Calculated properties

We ran HSE06 ΔSCF on r²SCAN+rVV10 geometries on a surface O atom (bonded to 3 Hf, and to Zr of the adsorbate; 1.4 Å below the adsorbate-free surface's top heavy atom) beside the adsorbed product of the step O-H* + O-Zr(NMe2)3* → (O)2Zr(NMe2)2* + HNMe2 (earlier: Zr(NMe2)4 binds at O-H and loses NMe2 as HNMe2) on monoclinic HfO₂(-111) hydroxylated to 2.3 bridged and 2.3 terminal OH groups/nm² (adsorbate coverage of 0.76 per nm²) (remark: its lab check passed, but had no case like this; the product may have lower forms) and found that its BE(O 1s) relative to E_vac of the surface prior to adsorption (single-line experimental calibration) is 534.80 eV and its XPS chemical shift of O 1s from the substrate component is -0.39 eV.
When a surface O atom (bonded to Si, and to Si of the adsorbate; 0.3 Å below the adsorbate-free surface's top heavy atom; one of 2 alike) beside the adsorbed product of the step O-H* + O-SiH2Me* → (O)2SiHMe* + H2 (earlier: SiH3Me binds at O-H and loses H as H2) on am-SiO₂ with a surface OH concentration of 4.1 per nm² (adsorbate coverage of 0.69 per nm²) is calculated with HSE06 ΔSCF on r²SCAN+rVV10 geometries (remark: its lab check passed, but had no case like this; one small patch, and a learned potential made the glass; the surface is metastable, as it has a lower form; the product may have lower forms), the BE(O 1s) relative to E_vac of the surface prior to adsorption (single-line experimental calibration) is 538.16 eV and the XPS chemical shift of O 1s from the substrate component is -0.01 eV.